DFT results

LAK on r2SCAN geometries predicts that β-Ga2O3 (C2/m) with Nb on 2.5% of the Ga sites (9.5×10²⁰ cm⁻³) (periodic array of neutral dopants, site beside 6 O, at the undoped r2SCAN lattice, site symmetry m, no spin-orbit coupling) (remark: not checked against measurements; dopant states pin the Fermi level, so the carrier count is an estimate) has a mean energy of the third-lowest majority-spin Nb d level in the conduction band (above the valence band edge) of 4.54 eV, a bottom of the third-lowest majority-spin Nb d level in the conduction band (above the valence band edge) of 4.53 eV, a top of the third-lowest majority-spin Nb d level in the conduction band (above the valence band edge) of 4.55 eV, a filling of the third-lowest majority-spin Nb d level in the conduction band of 0.0 % and a share on Nb of the third-lowest majority-spin Nb d level in the conduction band of 80 %. r2SCAN gives ZnO (P63mc) with Nb on 2.08% of the Zn sites (8.8×10²⁰ cm⁻³) (periodic array of neutral dopants, at the undoped r2SCAN lattice, site symmetry m, no spin-orbit coupling) (remark: not checked against measurements; another form is close in energy, and other methods may prefer it) a mean energy of the third-lowest majority-spin Nb d level in the conduction band (above the valence band edge) of 4.25 eV, a bottom of the third-lowest majority-spin Nb d level in the conduction band (above the valence band edge) of 3.89 eV, a top of the third-lowest majority-spin Nb d level in the conduction band (above the valence band edge) of 4.56 eV, a filling of the third-lowest majority-spin Nb d level in the conduction band of 0.0 % and a share on Nb of the third-lowest majority-spin Nb d level in the conduction band of 49 %.